Computed values

## the aqueous cleavage of the B-O bond of BF2-OSi(OH)3 (a cluster model of borosilicate glass) by HF2⁻, 3 further explicit waters, etchant at 1 mol/L, associative path
ωB97M-V/SMD//B3LYP-D4 results
remark: this method missed its lab check
electronic energy of the intermediate relative to the separated reactants (adduct): -146.8 kJ/mol
electronic energy of the product complex relative to the separated reactants: -156.6 kJ/mol

## the aqueous cleavage of the Si-C bond of Si(OH)F2-CH2SiH3 (a cluster model of SiC or SiCO) by acid hydrolysis with H3O⁺, 3 further explicit waters, etchant at 1 mol/L, associative path
ωB97M-V/SMD//B3LYP-D4 results
remark: this method missed its lab check; a structure keeps a stray imaginary mode; probably too high, as the hydronium must stay beside the bond
electronic energy of the intermediate relative to the separated reactants (adduct): -16.5 kJ/mol